At the PET-MAD-S 1.6 (machine-learned potential) level, a (100) slab of Ta-Pd compound TaPd8 (#139) (16.5 Å thick film) shows a surface energy of 1.90 J/m².